First-principles data

Compound	Case	Method	Remark	Result
the reaction CH3C(CH2)(CH3)NH2* → CH3C(CH2)CH3* + NH2* on Cu(111)	-	RPBE//rev-vdW-DF2	not checked against measurements	ΔE$_{rxn}$ (species adsorbed separately) 0.06 eV
decomposition of surface-bound CH$_2$CHCH(CH$_2$)O to surface-bound CH$_2$CHCHCH$_2$ and oxygen adatom on Mo(110)	-	optB88-vdW//rev-vdW-DF2	not checked against measurements	ΔE$_{rxn}$ (species adsorbed separately) -1.87 eV
amorphous TiO$_2$ surface with an OH density of 4.1 nm⁻²	reaction O-[C5H13O2Si]* + Hf(NMe2)4 → O-Hf(NMe2)3* + [C5H13O2Si]NMe2* (Hf(NMe2)4 = tetrakis(dimethylamido)hafnium) at a full inhibitor layer of trimethoxy(propyl)silane (bound by Si(nPr)(OMe)3 + H* → SiC5H13O2* + CH4O; 2.0 per nm²), less one molecule per cell,, 1.46 nm² periodic slab model	rev-vdW-DF2//r2SCAN+rVV10	not checked against measurements; one patch of a glass that a learned potential made; other bonds change too	energy of the adsorbed products relative to the separated reactants -0.50 eV
the reaction Ti(N(CH3)2)(NH2)(Cp)* → Ti(HN(CH3)2)Cp(NH)* on N/Ti-terminated TiN(100)	-	RPBE//rev-vdW-DF2	this method puts whole depositions too far uphill	ΔE$_{rxn}$ (species adsorbed separately) 0.88 eV
the reaction CH2CC* → CHCC* + H* on Ru(10-15)	-	RPBE//rev-vdW-DF2	not checked against measurements	ΔE$_{rxn}$ (species adsorbed separately) 0.24 eV
AlF* → Al* + F* on NiAl(110) (Al/Ni termination)	-	r2SCAN+rVV10//rev-vdW-DF2	this method puts whole depositions too far uphill	ΔE$_{rxn}$ (species adsorbed separately) 1.54 eV
decomposition of surface-bound BNB to surface-bound BN and boron adatom on Ir(111)	-	r2SCAN+rVV10//rev-vdW-DF2	not checked against measurements	ΔE$_{rxn}$ (species adsorbed separately) 0.81 eV
AlF* → Al* + F* on RhAl(110) (Al/Rh termination)	-	RPBE//rev-vdW-DF2	this method puts whole depositions too far uphill	ΔE$_{rxn}$ (species adsorbed separately) 1.56 eV
surface reaction Ti(CH$_3$)$_2$Cl$_2$(a) → Ti(CH$_3$)Cl$_2$(a) + CH$_3$(a) over Al-terminated TiAl(110) (γ phase)	-	optB88-vdW//rev-vdW-DF2	this method puts whole depositions too far uphill	ΔE$_{rxn}$ (species adsorbed separately) 0.36 eV
otherwise hydrogen-terminated Si(110) surface	reaction CH3* + H* → CH4(g) (recombinative desorption) at two top atoms that surface each other across a trough (Si-CH3 and Ge-H), computational cell spanning 1.25 nm^2	r2SCAN+rVV10	not checked against measurements	E(separated products) − E(initial state) 1.70 eV; reaction energy (to the adsorbed products, before desorption) 1.60 eV; volatile by-product desorption energy 0.10 eV
amorphous MoO$_3$, OH coverage 4.1 nm⁻² (native MoOx model)	reaction O-H* + Ru(tmm)(CO)3 → O-Ru(CO)3(tmm·H)* (Ru(tmm)(CO)3 = tricarbonyl(trimethylenemethane)ruthenium) at a full inhibitor layer of 3-hexyne (bound by hexyne + H* → C6H11*; 2.7 per nm²), less one molecule per cell,, 1.46 nm² periodic slab model	r2SCAN+rVV10	not checked against measurements; a surface atom is drawn up, over an unknown barrier; one patch of a glass that a learned potential made	energy of the adsorbed products relative to the separated reactants -0.35 eV
otherwise adsorbate-free Si(001) 2×1 surface with one Ga atom in the subsurface directly under the adsorption site	reaction Cl* + H* → HCl(g) (recombinative desorption) at the two atoms of one dimer (Si-Cl and Si-H), 2.36 nm² simulation cell	rev-vdW-DF2//r2SCAN+rVV10	not checked against measurements	ΔE to the non-interacting products (reaction energy) 2.55 eV
TiBr$_4$(ads) → TiBr$_3$(ads) + Br(ads) on C54-TiSi$_2$(131) (Si/Ti termination, a < b < c)	-	r2SCAN+rVV10//rev-vdW-DF2	this method puts whole depositions too far uphill	ΔE$_{rxn}$ (species adsorbed separately) -0.89 eV
amorphous carbon-doped silicon oxide (SiCOH) with a methyl/Si molar ratio of one third (represented by Si$_{30}$C$_{10}$O$_{55}$H$_{30}$)	reaction Si-CH3 + HCl → Si-Cl + CH4 of one molecule with one Si-CH3 bond, average of 3 typical bonds	r2SCAN on r2SCAN+rVV10 geometries	the same calculation in r2SCAN+rVV10 missed its lab check on reaction energies; the glass is a bond-switching model	final-state energy relative to the free reactant molecule and pristine glass (by-product in the gas phase, negative if exoergic) -1.01 eV
Nb(110) with 4.9×10¹⁴ Cl/cm² on its terrace	etch step *NbOCl + *Cl → NbOCl2(g) (the Nb is an adatom, and takes Cl from the terrace), in-plane supercell area: 1.23 nm2	RPBE//r2SCAN+rVV10	not checked against measurements	reaction energy to the adsorbed products, before desorption 0.48 eV; E(adsorbed product, lowest form found) − E(reactant state) 0.12 eV
reaction Zn(N(CH3)2)(C2H5)* → Zn(C2H5)* + N(CH3)2* on W(110)	-	r2SCAN+rVV10//rev-vdW-DF2	this method puts whole depositions too far uphill	ΔE$_{rxn}$ (species adsorbed separately) -0.48 eV
amorphous silicon oxyfluoride (SiOF) whose F atomic fraction is 7% (represented by Si$_{36}$F$_8$O$_{68}$)	reaction Si-O + H2O → Si-OH + H-O of one molecule with one Si-O bond, attack at the Si of one SiO4 unit, 1.63 Å bond taken as typical, leaving O shared by 2 Si with a bridging angle of 130°	rev-vdW-DF2 on r2SCAN+rVV10 geometries	the same calculation in r2SCAN+rVV10 missed its lab check on reaction energies; the glass is a bond-switching model	energy of the product minus that of the free molecule plus the empty glass 0.42 eV
hydroxylated monoclinic ZrO2(-111), with 4.5 bridging OH per nm²	etch step HBr(g) → Br (on 1 Zr) + H (on 1 O) (HBr splitting its H-Br bond, starting over Zr and O), lateral cell size: 1.33 nm²	r2SCAN+rVV10	not checked against measurements	reaction energy ΔE$_r$ (product relative to isolated reactants) -1.69 eV
elementary step SiF$_3$CH$_3$* → SiF$_2$CH$_3$* + F* on Si-terminated MoSi$_2$(10$\bar{1}$1) (hexagonal phase)	-	RPBE//rev-vdW-DF2	not checked against measurements	ΔE$_{rxn}$ (species adsorbed separately) 0.25 eV
amorphous InGaZnO$_4$ surface with an OH density of 6.9 nm⁻²	reaction O-H* + O-SiMe2(NMe2)* → (O)2SiMe2* + HNMe2 (later ligand exchange; following O-H* + SiMe2(NMe2)2 → O-SiMe2(NMe2)* + HNMe2; the grafted Si is bonded to one O of the surface), 1.16 nm² simulation cell	rev-vdW-DF2//r2SCAN+rVV10	not checked against measurements; may be largely strain; one patch of a glass that a learned potential made; other bonds change too	ΔE to the non-interacting products (reaction energy) 1.08 eV; reaction energy to the adsorbed products, before desorption 0.87 eV; energy of desorption of the gaseous product 0.20 eV
AlN(10$\bar{1}$0) with all outermost Al and N atoms singly capped by F and H respectively	etch step *Al + *NH + HCl(g) + H2O(g) → *Al-Cl + *NH-H + H2O(g) (HCl splitting its H-Cl bond over Al and NH, with H2O as the proton's relay), lateral cell size: 0.93 nm²	rev-vdW-DF2//r2SCAN+rVV10	not checked against measurements; other bonds change too	ΔE$_{rxn}$ (separated reactants → separated products, best site found) 1.32 eV
reaction Ni(Cp)* + H* → Ni* + CpH* on Si-terminated NiSi2(111)	-	optB88-vdW//rev-vdW-DF2	this method puts whole depositions too far uphill	ΔE$_{rxn}$ (species adsorbed separately) -0.08 eV
amorphous HfO2 with 6.7 OH per nm²	reaction nPrCOOH → C4H7O2* + H* (by O-H scission; nPrCOOH = butanoic acid), 1.19 nm² cell	HSE06-D3(BJ)//r2SCAN+rVV10	not checked against measurements; one patch of a glass that a learned potential made; other bonds change too	energy of the adsorbed products relative to the separated reactants -1.66 eV
H$_2$* → 2 H* on CH$_2$CHCH$_2$-precovered Rh(111) (2.0 CH$_2$CHCH$_2$/nm²)	periodic surface cell of 1.01 square nanometres	optB88-vdW//rev-vdW-DF2	not checked against measurements; it may split as it lands	ΔE$_{rxn}$ (species adsorbed separately) -0.58 eV
dissociation of adsorbed H$_2$ into 2 adsorbed H atoms on Al/Ir-terminated IrAl(110)	-	optB88-vdW//rev-vdW-DF2	not checked against measurements	ΔE$_{rxn}$ (species adsorbed separately) -1.09 eV
*SiCl$_4$ → *SiCl$_3$ + *Cl on Mo$_3$Si(110) (Si-terminated)	-	rev-vdW-DF2	not checked against measurements	ΔE$_{rxn}$ (species adsorbed separately) -1.21 eV
Rh(CH$_2$CHCH$_2$)$_3$* → Rh(CH$_2$CHCH$_2$)$_2$* + CH$_2$CHCH$_2$* reaction on silicon-terminated MnP-type RhSi(011) (axes b < a < c)	-	r2SCAN+rVV10//rev-vdW-DF2	this method puts whole depositions too far uphill	ΔE$_{rxn}$ (species adsorbed separately) -2.45 eV
*CH$_2$NH$_2$ → *CHNH$_2$ + *H on NbSi$_2$(10$\bar{1}$2) (Si-terminated)	-	optB88-vdW//rev-vdW-DF2	not checked against measurements; the surface itself rearranges	ΔE$_{rxn}$ (species adsorbed separately) 0.23 eV
amorphous Si$_3$N$_4$ with 4.3 NH$_2$ and 4.3 NH per 100 Å² of surface	reaction [C2H3O2]* + MoO2Cl2 → Cl* + [C2H3O2]MoO2Cl at a full inhibitor layer of acetic acid (bound by AcOH + NH2* → C2H3O2* + NH3; 4.3 per nm²), less one molecule per cell,, 1.16 nm² periodic slab model	rev-vdW-DF2//r2SCAN+rVV10	not checked against measurements; its edge-sharing tetrahedra may be unusually reactive; one patch of a glass that a learned potential made; the slab has a lower form	energy of the adsorbed products relative to the separated reactants 0.09 eV; reaction energy from the separated reactants to the separated products 0.20 eV
amorphous SiC:H with a hydrogen content of 42 at.% (simulation cell Si$_{40}$C$_{44}$H$_{60}$)	reaction Si-CH3 + H2O → Si-OH + CH4 of one molecule with one Si-CH3 bond, one site picked for a low TS, d(Si–C) = 1.85 Å, CN(attacked Si) = 4 C, CN(leaving C) = 3 H + 1 Si, angles to the bond at C = 105°, 111°, 116°	r2SCAN on r2SCAN+rVV10 geometries	the same calculation in r2SCAN+rVV10 missed its lab check on reaction energies; the glass is a bond-switching model	final-state energy relative to the free reactant molecule and pristine glass (by-product in the gas phase, negative if exoergic) -1.47 eV
the reaction cyclo[C(CH2CH3)(SiI3)CHCHCHCH]* → (EtCp)* + SiI3* on Si-terminated CoSi2(111)	-	RPBE//rev-vdW-DF2	not checked against measurements	ΔE$_{rxn}$ (species adsorbed separately) -0.63 eV
H-passivated Si$_{0.75}$Ge$_{0.25}$(001)-(2×1) strained to the Si lattice constant (−1.0%)	reaction H* + H* → H2(g) (recombinative desorption) at neighbouring atoms of two dimers in one row (Ge-H and Ge-H), 2.36 nm² simulation cell	r2SCAN+rVV10	not checked against measurements; one random arrangement of the alloy	ΔE to the non-interacting products (reaction energy) 1.73 eV; reaction energy to the adsorbed products, before desorption 1.68 eV; energy of desorption of the gaseous product 0.05 eV